Calculated properties

r2SCAN+rVV10//rev-vdW-DF2 gives AlH(Me-amd) adsorbed on Al-terminated θ-CuAl2(001) (Me-amd: N,N'-dimethylacetamidinate) (remark: the same calculation in rev-vdW-DF2 missed its lab check) a ΔE_form (ref. Al(s), CH4(g), NH3(g), H2(g)) of 2.90 eV. HSE06 (relaxed in HSE06) predicts that interstitial chlorine in amorphous indium gallium zinc oxide (In:Ga:Zn = 2:3:1) (where the charge -1 state is a chloride ion with Cl bound to one In at 2.54 Å and one Ga at 2.56 Å, Fermi energy at the conduction band edge, relative to half a Cl2 molecule) (remark: a learned potential made the glass; not checked against measurements; one site in one model; the glass itself moved as HSE06 relaxed it) has an E_form, charge state -1 of -0.93 eV. r2SCAN+rVV10//rev-vdW-DF2 predicts that NH2NH adsorbed on Mo(321) (remark: the same calculation in rev-vdW-DF2 missed its lab check) has a formation energy referenced to gas-phase NH3 and H2 of -0.35 eV. r2SCAN meta-GGA predicts that interstitial H near the interface of Al2O3 on GaN(0001) (0.8 Å into the GaN from interface 2, the N face, (000-1), of GaN against Al2O3, bonded to 1 N at charge +1, bonded to 3 Al at charge -1, Fermi level at the VBM of GaN, against H2 molecules) (remark: one site in one model; its depth differs with its charge; not checked against measurements) has an E_form(q = -1) of 3.26 eV.